{"formula": "rhombohedral Mn₃TaS₈", "sg": "#166", "xc": "HSE06", "remark": "doubtful: it includes the strain energy of another functional's geometry", "energy relative to the composition-weighted average of MnS₂ and TaS₂ in their R-3m forms [meV per atom]": 7.536}